Simulation summary

Task: estimate the DFT (r2SCAN) result for BeCN$_{2}$ (space group I$\bar{4}$2d).
Answer: maximum polar LO phonon wavenumber 2295 cm-1

Task: estimate the DFT (r2SCAN) result for AgHg$_{2}$AlS$_{4}$ (space group I$\bar{4}$2m).
Answer: maximum polar LO phonon wavenumber 446 cm-1

Task: estimate the r²SCAN+U and HSE06 result for Co$_{2}$V$_{2}$O$_{7}$ (space group P2$_{1}$/c).
Answer: maximum polar LO phonon wavenumber 986 cm-1

Q: What does r²SCAN and r²SCAN+rVV10 give for SnPO$_{3}$F (space group P2$_{1}$/c)?
A: The maximum polar LO phonon wavenumber is 1211 cm-1.

Task: estimate the r²SCAN and r²SCAN+rVV10 result for SrCa$_{8}$As$_{6}$ (space group R$\bar{3}$).
Answer: maximum polar LO phonon wavenumber 264 cm-1

Task: estimate the r²SCAN and r²SCAN+rVV10 result for NbN$_{2}$F$_{5}$ (space group Imm2).
Answer: maximum polar LO phonon wavenumber 2416 cm-1

Q: What does r²SCAN and PBEsol+U give for BiIn2IrO8 (space group Cmmm)?
A: The maximum polar LO phonon wavenumber is 675 cm-1.

Q: What does r²SCAN+U and HSE06 give for Rb$_{2}$CoO$_{3}$ (space group Cmce)?
A: The maximum polar LO phonon wavenumber is 745 cm-1.

Task: estimate the r²SCAN+U and HSE06 result for Zn2Fe(PO4)2 (space group P-1).
Answer: maximum polar LO phonon wavenumber 1294 cm-1

Task: estimate the DFT (r2SCAN) result for alpha-RuP$_{4}$.
Answer: maximum polar LO phonon wavenumber 516 cm-1

Task: estimate the DFT (r2SCAN) result for ZnMoO4 (space group C2/m).
Answer: maximum polar LO phonon wavenumber 1012 cm-1

Q: What does r²SCAN and r²SCAN+rVV10 give for Ca$_{5}$Bi$_{3}$F (space group I4/mcm)?
A: The maximum polar LO phonon wavenumber is 314 cm-1.

Task: estimate the DFT (r2SCAN) result for alumotantite (AlTaO$_{4}$).
Answer: maximum polar LO phonon wavenumber 867 cm-1

Q: What does DFT (r2SCAN) give for SrSc$_{2}$S$_{4}$ (space group Pnma)?
A: The maximum polar LO phonon wavenumber is 397 cm-1.

Q: What does r²SCAN and r²SCAN+rVV10 give for Lu(OH)$_{2}$Cl (space group P2$_{1}$/m)?
A: The maximum polar LO phonon wavenumber is 3713 cm-1.

Task: estimate the r²SCAN and r²SCAN+rVV10 result for Mg2Ga2S5 (space group P-3m1).
Answer: maximum polar LO phonon wavenumber 472 cm-1

Q: What does r²SCAN+U and HSE06 give for Mg$_{2}$Cr$_{2}$O$_{7}$ (space group P$\bar{1}$)?
A: The maximum polar LO phonon wavenumber is 1065 cm-1.

Task: estimate the DFT (r2SCAN) result for Nb$_{2}$O$_{2}$(Se$_{2}$O$_{5}$)(SeO$_{3}$)$_{2}$ (space group Pc).
Answer: maximum polar LO phonon wavenumber 975 cm-1

Task: estimate the DFT (r2SCAN) result for Al$_{10}$Si$_{2}$O$_{19}$ (space group Pm).
Answer: maximum polar LO phonon wavenumber 1110 cm-1

Q: What does DFT (r2SCAN) give for BaSO3 (space group Pm)?
A: The maximum polar LO phonon wavenumber is 992 cm-1.

Q: What does DFT (r2SCAN) give for Tb3GaO6 (space group Cmc21)?
A: The maximum polar LO phonon wavenumber is 683 cm-1.

Task: estimate the r²SCAN+U and HSE06 result for SrHfVO5 (space group C2/c).
Answer: maximum polar LO phonon wavenumber 838 cm-1

Q: What does r²SCAN and HSE06 give for Ba$_{2}$GdNbO$_{6}$ double perovskite (space group I4/m)?
A: The maximum polar LO phonon wavenumber is 699 cm-1.

Q: What does r²SCAN and r²SCAN+rVV10 give for TlAuCl$_{4}$ (space group C2/c)?
A: The maximum polar LO phonon wavenumber is 358 cm-1.